Calculated properties

- TiTa2Nb3 (P4/mmm), -1.5% uniaxial strain along [110]: optB86b-vdW calculated energy band gap 0.00 eV
- ScLiSTe (R-3m): HSE06 calculated energy band gap 2.21 eV